Calculated properties

RuV3 (Fm-3m, #225), neutral vanadium-site vacancy (v_V) (next to 8 V), 32-atom simulation cell; DFT-r2SCAN; average nearest-neighbor outward relaxation at the defect site -0.049 Å; max. displacement of host atoms 0.049 Å
TlO3Cl (R3m), neutral Cl vacancy, 35-atom cell; DFT (LDA) (remark: doubtful: the cell's symmetry or starting geometry may have kept it from a lower structure); maximum spin magnetic moment on a single atom 0.321 Bohr magnetons
Al4GaN3As2 (P1); DFT (LDA) (remark: doubtful); electron band mass 0.30 m0
Hf3Zr2C5 (I4/mmm), (110) surface, 4.6 Å film; SevenNet-0 (machine-learned potential); surface energy γ 1.68 J m⁻²
Fe2Ba2LiN3 (C2/c, #15), oxygen incorporated on the nitrogen sublattice (O_N) (6-fold site), substituted fraction x = 1/12; PBEsol+DMFT; max. long-lived d moment (PM state) 2.363 Bohr magnetons; largest instantaneous d-shell moment m_inst 2.704 Bohr magnetons
Ta10Nb3 (P-1), neutral Nb vacancy (site 2 of 2), 26-atom cell; DFT-HSE06; DOS within ~0.4 eV of E_F 1.034 states/eV per atom
Li2AuSn2 (I41/amd); BEEF-vdW (remark: doubtful: it includes the strain energy of another functional's geometry); ΔE_f -0.39 eV/atom
Al2CaSi2 (P63/mmc, #194), arsenic incorporated on the silicon sublattice (As_Si), substituted fraction x = 1/12; DFT (LDA); DOS within ~0.4 eV of E_F 0.189 states/eV per atom
PdTl2Br2Cl4 (I4/mmm), (100) surface, 13.9 Å film; DFT-r2SCAN; average distance from each atom to its closest neighbor 2.593 Å; slab thickness d between the centres of the outermost atoms 13.78 Å; shortest interatomic contact 2.314 Å
Ag2TiF6 (P-31m), Zn substituting for Ag, 1 in 6; DFT-HSE06; theoretical maximum gap around the Fermi energy 4.006 eV; theoretical energy separation between the highest filled and lowest empty states 0.000 eV
Al3GaP2As2 (P3m1, #156), (11-20) facet, d_slab = 5.9 Å; DFT-r2SCAN; electron affinity 4.40 eV
Mo3S3SeTe2 (Cm, #8); DFT (LDA); hole effective mass (harmonic mean over directions) 1.123 m0
MoW2Ge2Si4 (I4mm, #107); DFT-HSE06; DOS within ~0.4 eV of E_F 0.085 states/eV per atom
Ta3Li2N5 (C2/m, #12), (110) facet, d_slab = 7.7 Å; SG4; DOS within ~0.2 eV of E_F 0.050 states/eV per atom
Co3NbTi2 (Imma, #74), (001) facet, d_slab = 11.7 Å; PET-OMat-S (machine-learned potential); surface energy γ 2.08 J m⁻²
SnRu8Ti4Ge3 (Pm-3m, #221); SOGGA; theoretical band gap 0.00 eV
Pt3Ti5 (P63/mcm, #193); SOGGA; DOS within ~0.4 eV of E_F 1.171 states/eV per atom
In2NiGeO6 (R3, #146); DFT (LDA); maximum spin magnetic moment on a single atom 1.520 Bohr magnetons
WTa3S7Se (Cm, #8), iodine incorporated on the sulfur sublattice (I_S) (site 6 of 7), substituted fraction x = 1/21; DFT-r2SCAN; DOS within ~0.4 eV of E_F 0.472 states/eV per atom
ST12 germanium, substitutional palladium impurity (Pd_Ge) (site 1 of 2), substituted fraction x = 1/48; DFT-PBEsol; substitutional energy 0.63 eV
PbPd3Mg2 (C2/m, #12); DFT-r2SCAN; length of lattice vector a 7.945 Å; lattice constant b 4.569 Å; cell length c 5.641 Å; density ρ 9.328 g/cm3; average distance from each atom to its closest neighbor 2.731 Å; mean nearest-neighbour (NN) distance of lead for a coordination number of 8 2.837 Å
LaBiO3 (Pnma); DFT-HSE06; theoretical band gap 3.85 eV
Bi2O2Te (bismuth oxytelluride) (I4/mmm, #139), sulfur incorporated on the tellurium sublattice (S_Te), substituted fraction x = 1/5; DFT-r2SCAN (remark: doubtful: it includes the strain energy of another functional's geometry); substitutional energy -0.29 eV
SnSi3 (P1, #1), neutral silicon-site vacancy (V_Si) (site 5 of 6), supercell of 32 atoms, under silicon-rich conditions; SevenNet-0 (machine-learned potential); energy of formation 1.24 eV